First-principles data

- slab model of the monoclinic Hf0.5Zr0.5O2 (-101) surface (P21/c, free-standing, 6 cation layers), layered order with Hf and Zr each on every other plane, no surface passivation: one-shot HSE06 on r²SCAN+rVV10 orbitals and geometries (remark: this method missed its lab check; the k-mesh can miss a band edge) ionization energy (IE) from the bulk VBM to the mean vacuum level of the two faces 7.53 eV